Compound; Symmetry; Functional; Formation energy [eV atom⁻¹]
TlAlF4; I4/mcm; DFT-PBE; -2.97
Ni2 O5 Sr2; Pbam, orthorhombic; r²SCAN+U; -1.93
K2 Pt1 Te2; Immm, orthorhombic; rev-vdW-DF2; -0.80
Ta5WPt2; P-4m2; DFT-PBE; -0.35